Computed values

At the r2SCAN level, Li$_6$Hf$_2$TiN$_6$ (P31m) shows a calculated band gap of 1.96 eV. According to r2SCAN+U, Cu$_3$Ge$_2$Ta$_2$O$_{12}$ (Pn-3) has a bulk modulus B of 243 GPa. According to r2SCAN, a (301)-oriented surface of Ir2TbP (#62) has a surface energy γ of 1.49 J/m². According to HSE06, Zn$_2$SnGeP$_4$ (I-4) has a calculated minimum vertical gap between the valence and conduction bands of 2.01 eV.